Simulation summary

Formula  Space group  System  Theory  Remark  Result  measured
Ca2RuSnO6 (calcium ruthenium tin oxide)  #87  -  DFT-PBE  not the ground state  density of states within about 0.2 eV of the Fermi level 0.411 states/eV per atom; spin polarisation near the Fermi level -99.98 %; largest spin moment on one atom 1.435 μB  -
MnTiP2  P-3m1  -  DFT-r2SCAN  -  density of states within about 0.2 eV of the Fermi level 0.519 states/eV per atom; mean Fermi velocity 4.206 10⁵ m/s; spin polarisation near the Fermi level -6.71 %; largest spin moment on one atom 3.102 μB  -
trigonal ordered Ge$_{0.5}$SiSn$_{0.5}$C  P3m1, #156  +1.2% equibiaxial strain in (0001)  PET-MAD-S 1.6 (machine-learned potential)  -  energy relative to the unstrained cell 3.163 meV/atom; mean in-plane stress, positive in tension 2.686 GPa  -
orthorhombic cadmium metasilicate  Pmn2$_{1}$, #31  at 2 gigapascals  DFT-r2SCAN  -  lattice constant a 2.984 Å; lattice constant b 3.858 Å; lattice constant c 10.46 Å; density 5.199 g/cm³; mean distance to the nearest neighbour 1.720 Å; mean distance from the Cd site to its 3 nearest neighbours 2.124 Å  CdSiO3 (phase not stated) at ambient pressure: density 4.928 g/cm³
WZ aluminum arsenide  -  -  PET-MAD-S 1.6 (machine-learned potential)  -  shear modulus (Hill average) 39.74 GPa; Young's modulus (Hill average) 100.0 GPa; elastic constant C11 128.8 GPa; elastic constant C12 46.63 GPa; elastic constant C13 31.10 GPa; elastic constant C33 147.6 GPa  AlAs (F-43m): shear modulus 44 GPa, Young's modulus 116 GPa
tetragonal ordered Ge$_{0.5}$Si$_{2.5}$N$_{4}$  I$\bar{4}$, #82  +0.8% equibiaxial strain in (001)  DFT (LDA)  -  electron effective mass 0.63 electron masses  -
tetragonal MgGeO$_{2}$  P4mm, #99  -  vdW-DF-cx  -  volume 15.0 Å³ per atom  -
monoclinic MnPdAs$_{2}$O$_{7}$  C2/c, #15  -  DFT-r2SCAN  -  largest spin moment on one atom 4.550 μB  -